Computed values

When the reaction AlClF* → AlF* + Cl* on Al-terminated D023-ZrAl3(110) is calculated with RPBE//rev-vdW-DF2 (remark: this method puts whole depositions too far uphill), the reaction energy with each species adsorbed separately is 0.17 eV.
We ran r²SCAN+rVV10//rev-vdW-DF2 on the surface reaction Al(CH₃)₃Cl* → Al(CH₃)₃* + Cl* over θ-CuAl₂(101) (Al/Cu termination) (remark: this method puts whole depositions too far uphill) and found that its reaction energy with each species adsorbed separately is -0.49 eV.
When the reaction Ni(dmap)2* → Ni(CH3N(CH3)CH2C(CH3)O)(dmap)* + H* on Al-terminated NiAl(100) (dmap: 1-dimethylamino-2-propoxide) is calculated with RPBE//rev-vdW-DF2 (remark: this method puts whole depositions too far uphill; a bond is so stretched that an adsorbate may be little more than its pieces; close to its periodic image, so may depend on the cell's size), the reaction energy with each species adsorbed separately is 0.24 eV.
When CH₂N* → HCN* + H* on the Sc/Si-terminated ScSi(010) surface (lattice constants c < a < b) is calculated with rev-vdW-DF2 (remark: not checked against measurements), the reaction energy with each species adsorbed separately is 0.19 eV.
When the dissociation of CoCl₂* into CoCl* and Cl* on the Si-terminated CoSi₂(111) surface precovered with 16.1 Si atoms/nm² (1.12 nm² cell) is calculated with rev-vdW-DF2 (remark: this method puts whole depositions too far uphill; it may split as it lands), the reaction energy with each species adsorbed separately is -0.19 eV.
We ran rev-vdW-DF2//r²SCAN+rVV10 on the ligand transfer F* + Hhfac → hfac* + HF, which hands hfac to the added Al atom (originally bonded to 5 F) on α-AlF3(01-12) with one added AlF3 unit (1.92 nm² cell) (remark: not checked against measurements; the product has a lower form) and found that its energy of reaction between the separated reactants and the separated products is 0.77 eV and its product desorption energy is 0.25 eV.
When F elimination from adsorbed ZrF₂ to adsorbed ZrF on Si-terminated ZrSi₂(021) (lattice axes c < a < b) is calculated with optB88-vdW//rev-vdW-DF2 (remark: this method puts whole depositions too far uphill), the reaction energy with each species adsorbed separately is 0.26 eV.
When the reaction F* + H* → HF(g) (recombinative desorption) at two neighbouring top atoms (Si-F and Ge-H) on otherwise H-covered Si(111) (1.15 nm² cell) is calculated with rev-vdW-DF2//r²SCAN+rVV10 (remark: not checked against measurements; a state with two lone dangling bonds may have a lower, spin-polarized form), the energy change of reaction, final state = separated products is 2.96 eV.
We ran rev-vdW-DF2 on the surface reaction CoCl₂(ads) → CoCl(ads) + Cl(ads) on Co/Si-terminated CoSi(100) with 13.7 Si adatoms per nm² (1.17 nm² cell) (remark: this method puts whole depositions too far uphill; it may split as it lands; the surface itself rearranges; the layer rearranges into a higher form than its reference, and a lower one may exist) and found that its reaction energy with each species adsorbed separately is -0.84 eV.
When the reaction F* + H* → HF(g) (recombinative desorption) at an adatom and the nearest rest atom (Si-F and Si-H) on otherwise clean Si(111)-2×2 with adatoms (1.54 nm² cell) is calculated with r²SCAN+rVV10 (remark: not checked against measurements), the energy change of reaction, final state = separated products is 2.97 eV, the ΔE_rxn (adsorbed products, before desorption) is 2.57 eV and the desorption energy of the gaseous product is 0.40 eV.
When the elementary step NH₃* → NH₂* + H* on CoAl(110) (Al/Co termination, I precoverage 3.3 nm⁻²) (0.91 nm² cell) is calculated with optB88-vdW//rev-vdW-DF2 (remark: not checked against measurements), the reaction energy with each species adsorbed separately is -0.50 eV.
We ran r²SCAN+rVV10//rev-vdW-DF2 on the MoSi₂(110) surface step SiBr₄(a) → SiBr₃(a) + Br(a) (tetragonal phase, Mo/Si-terminated) (remark: not checked against measurements) and found that its reaction energy with each species adsorbed separately is -0.62 eV.
We ran optB88-vdW//rev-vdW-DF2 on the reaction SiH3Cl* → SiH3* + Cl* on Si-terminated MnP-type RhSi(011) (axes b < a < c) precovered with 4.4 PF3 per nm² (1.58 nm² cell) (remark: not checked against measurements; an adsorbed state may be short-lived) and found that its reaction energy with each species adsorbed separately is -0.30 eV.
We ran optB88-vdW//rev-vdW-DF2 on the dissociation of BHOC(CF₃)(CHC(CF₃)(O))* into hfac* and BH* on the Ir(100) surface (hfac: hexafluoroacetylacetonate) (remark: not checked against measurements) and found that its reaction energy with each species adsorbed separately is -0.29 eV.
We ran RPBE//rev-vdW-DF2 on CH₂CHC* dissociation to CHCHC* + H* at the (111) surface of platinum (remark: not checked against measurements) and found that its reaction energy with each species adsorbed separately is 0.52 eV.
When the reaction La-O + H2O → La-OH + H-O of one molecule with one La-O bond in amorphous La2O3 (mean over 2 typical bonds) is calculated with PBE0-D3(BJ) on r²SCAN+rVV10 geometries (remark: the same calculation in r2SCAN+rVV10 missed its lab check on reaction energies; a learned potential made the glass; the search is unsure in glasses with a metal; many such bonds gave no path; at some sites the attacked bond doesn't fully break; at some sites the search may have missed a lower form), the ΔE_rxn (vs. free molecule + empty glass, negative = favourable) is -1.05 eV.